bare Mo(110), reaction Ru(EtCp)(dmpd) → C14H19Ru* + H* (by C-H scission; Ru(EtCp)(dmpd) = (2,4-dimethylpentadienyl)(ethylcyclopentadienyl)ruthenium), 1.12 nm² cell, gas at 10 Pa | transition-state theory on rev-vdW-DF2//r2SCAN+rVV10 (remark: this method missed its lab check on sticking probabilities; a lower path may exist) | log10 of the rate constant of the reverse reaction in s⁻¹ at 250 °C: 2.8 | log10 of the reactive uptake coefficient at 250 °C: 0.0
W(110), with half a layer of O in threefold hollows (2×1), reaction MoO2Cl2 → MoO2Cl* + Cl*, 1.13 nm² cell, gas at 10 Pa | transition-state theory on optB88-vdW//r2SCAN+rVV10 (remark: r2SCAN+rVV10 missed its lab check on sticking probabilities; a lower path may exist; a structure isn't fully relaxed; other bonds change too) | log10 of the rate constant of the reverse reaction in s⁻¹ at 250 °C: 7.3